Calculated properties

Compound; System; Method; Remark; Increase in I_IR per cell, reported as one line of the same peak amplitude [km/mol]
amorphous SiO2 with 4.1 OH/nm²; gain peak (mostly the O-H stretch of OH bonded to Si) in the infrared difference spectrum (after less before, reacting groups only, field normal to the surface, 20 cm-1 line width) of the step O-H* + O-HfBr3* → (O)2HfBr2* + HBr (earlier: HfBr4 binds at O-H and loses Br as HBr), 1.5 nm² surface cell; r2SCAN+rVV10; "not checked against measurements; one small patch, and a learned potential made the glass; the product may have lower forms"; 24
bare InAs(110) surface; "gain peak (mostly the C-H stretch of CH3 bonded to N; the higher in wavenumber of 2 such) in the infrared difference spectrum (after less before, reacting groups only, field normal to the surface, 20 cm-1 line width) of the step SiMe3(NMe2) → SiMe3* + NMe2*, 1.6 nm² surface cell"; r2SCAN+rVV10; "not checked against measurements; the product may have lower forms"; 60
bare Mo(110); gain peak (mostly the up-and-down vibration of H bonded to three Mo) in the infrared difference spectrum (after less before, reacting groups only, field normal to the surface, 20 cm-1 line width) of the step Me* → CH2* + H* (earlier: Me is adsorbed alone), 1.1 nm² cell; r2SCAN+rVV10; "not checked against measurements; the product may have lower forms"; 1.1
β-Si3N4(0001) with 6.0 NH2 and 6.0 NH per nm²; gain peak (mostly the scissor of NH2 bonded to Hf) in the infrared difference spectrum (after less before, reacting groups only, field normal to the surface, 20 cm-1 line width) of the step N-Hf(NH2)(NMe2)2* + NH3 → N-Hf(NH2)2(NMe2)* + HNMe2 (earlier: Hf(NMe2)4 binds at N-H and loses NMe2 as HNMe2, then NH3 replaces the grafted group's NMe2 with NH2, releasing HNMe2), 1.5 nm² cell; r2SCAN+rVV10; "not checked against measurements; the product may have lower forms"; 13
H-terminated Si(111) (one H per surface Si atom); gain peak (mostly the Si-H stretch of SiH bonded to three Si) in the infrared difference spectrum (after less before, reacting groups only, field normal to the surface, 20 cm-1 line width) of the step Si-H* + MoO2Cl2 → Si-MoO2Cl* + HCl, 1.2 nm² surface cell; r2SCAN+rVV10; "not checked against measurements; the product may have lower forms"; 10
bare Ru(0001); gain peak (mostly the symmetric C-H stretch of CH3 bonded to C) in the infrared difference spectrum (after less before, reacting groups only, field normal to the surface, 20 cm-1 line width) of the step ZnEt* → Zn* + Et* (earlier: ZnEt2 dissociates at its bond to Et), 1.0 nm² cell; r2SCAN+rVV10; "not checked against measurements; the product may have lower forms"; 28
bare Al(111); gain peak (mostly the antisymmetric deformation of CH3 bonded to N) in the infrared difference spectrum (after less before, reacting groups only, field normal to the surface, 20 cm-1 line width) of the step SiMe3* → SiMe2* + Me* (earlier: SiMe3(NMe2) dissociates at its bond to NMe2), 1.1 nm² cell; r2SCAN+rVV10; "not checked against measurements; the product may have lower forms"; 2.9